[PBEsol] (110)-oriented Sn₃Se₄ surface (C2/m, monoclinic), slab thickness = 11.5 Å: average DOS within approximately ±0.2 eV of the Fermi level = 0.216 states/eV per atom
[HSE06] Be2SnGeAs4 (I-4), Si substituting for Ge, 1 in 4: substitution energy = -0.15 eV
[HSE06+D3(BJ)] Bi₂Te (P3̄m1, trigonal), Sn at the Bi position (SnBi) (site 2 of 3), substituted fraction x = 1/24 (remark: doubtful: it includes the strain energy of another functional's geometry): substitution energy = -0.26 eV
[r²SCAN+D3(BJ)] Cs₂HgSnTe₄ (I4̄2m, tetragonal): enthalpy of formation = -0.73 eV/atom
[r²SCAN+SOC] Pd₄Ag₅ (I4/mmm, tetragonal), Mg at the Ag position (MgAg) (next to 6 Ag and 6 Pd), substituted fraction x = 1/15 (remark: doubtful: it includes the strain energy of another functional's geometry): substitution energy = -1.36 eV
[r²SCAN] SnPb7S2Se4Te2 (I4/mmm): enthalpy of formation = -0.57 eV/atom
[r²SCAN] β-LiPb (Pm3̄m, cubic), Ag at the Pb position (AgPb), substituted fraction x = 1/16 (remark: doubtful): substitution energy = 0.39 eV
[PBEsol] germylrubidium (P2₁/m, monoclinic): reciprocal of the direction-averaged inverse hole effective mass = 1.177 m0, G_Hill = 7.07 GPa, E_Hill = 17.80 GPa, Γ-point frequency of the computational cell's topmost phonon branch = 1725 cm-1, polycrystalline Poisson's ratio ν (Hill average) = 0.259, longitudinal acoustic velocity (polycrystalline average) = 2.693 km s⁻¹
[MACE-MPA-0 (machine-learned potential)] (110)-oriented Ni₃Cu₇ surface (C2/m, monoclinic), slab thickness = 10.2 Å: surface energy σ = 1.74 J/m^2
[SCAN] Ga₄Te₂SeS (Pm, monoclinic): average electron effective mass = 0.22 m0
[PBE0-1/3] wolframite-type zinc molybdate, W at the Zn position (WZn), substituted fraction x = 1/4 (remark: doubtful): calculated maximum bandgap in the neighbourhood of the Fermi energy = 2.160 eV [expt.: undoped ZnMoO4 (wolframite, P2/c): band gap = 3.22 eV]
[HSE06] Ge₃Si₄C₃ (Cm, monoclinic) (remark: doubtful: it includes the strain energy of another functional's geometry): enthalpy of formation = 0.27 eV/atom
[rev-vdW-DF2] Ag9BS6 (P1), neutral B-on-S antisite (site 3 of 6), 32-atom cell: calculated energy gap between occupied and unoccupied states = 0.000 eV
[r²SCAN] (100)-oriented Ru₃Ir surface (Imm2, orthorhombic), slab thickness = 4.1 Å: mean NN distance = 2.466 angstrom, height difference between the highest and lowest nuclei in the film = 2.546 angstrom, smallest interatomic separation = 2.426 angstrom
[r²SCAN+D3(BJ)] Hf₃Te₂ (I4/mmm, tetragonal), Al at the Hf position (AlHf) (10-fold site), doped with 6.67% aluminum: unit cell dimension a = 3.662 angstrom, c-axis lattice parameter = 18.09 angstrom, average distance from the impurity site to the 10 nearest atoms = 3.072 angstrom, volumetric strain based on volume per atom = -1.729 %
[r²SCAN+SOC] Ti₂ZnN (P6₃/mmc, hexagonal), Ru at the Zn position (RuZn), substituted fraction x = 1/8: average DOS within approximately ±0.4 eV of the Fermi level = 0.572 states/eV per atom
[PBEsol] strontium orthogermanate (P2₁/c, monoclinic), P at the O position (PO) (site 1 of 4), substituted fraction x = 1/16: calculated energy gap between occupied and unoccupied states = 0.357 eV
[AM05] (010)-oriented Ca₂CdSb₂ surface (Pnma, orthorhombic), slab thickness = 9.2 Å: calculated minimum direct band gap = 0.875 eV
[BEEF-vdW] Ti2AgAl3 (P3m1): average DOS within approximately ±0.4 eV of the Fermi level = 0.731 states/eV per atom
[HSE06] CsCaN3O6 (R3), neutral Cs interstitial, 44-atom cell: calculated maximum bandgap in the neighbourhood of the Fermi energy = 3.789 eV, calculated energy gap between occupied and unoccupied states = 0.000 eV, cell spin magnetic moment = 1 Bohr magnetons, highest spin moment of any atom = 0.083 Bohr magnetons
[HSE06] YTi₃O₆ (R3, rhombohedral): calculated bandgap energy = 0.00 eV
[r²SCAN] In₃Ga₂AlAs₆ (P2, monoclinic): unit cell dimension a = 5.878 angstrom, b = 5.920 angstrom, c-axis lattice parameter = 9.274 angstrom
[PBEsol] WSTe, In at the W position (InW) (6-fold site) in a sheet, substituted fraction x = 1/12: calculated maximum bandgap in the neighbourhood of the Fermi energy = 0.344 eV, calculated energy gap between occupied and unoccupied states = 0.000 eV
[BEEF-vdW] Cu₂AgTaSSe₃ (Cm, monoclinic): mean atomic volume = 25.8 Å3/atom